{"compound": "Cu3Pd2Sr", "space_group": "P6/mmm", "method": "phonons alone in PBEsol, at 300 K", "electronic mean free path ℓ at T = 300 K [nm]": 20.8}
{"compound": "Cu6Li3Cl5", "space_group": "P4/mmm", "method": "r2SCAN, from the optical spectrum", "plasma frequency ωp of the free electrons [eV]": 2.64}
{"compound": "AgLi5Br6", "space_group": "P3m1", "method": "r2SCAN+rVV10", "calculated smallest valence-to-conduction band separation at the same k-point [eV]": 2.96}
{"compound": "NaB2PO6", "space_group": "P43", "method": "r2SCAN meta-GGA", "cell volume per atom [Å³/atom]": 9.9}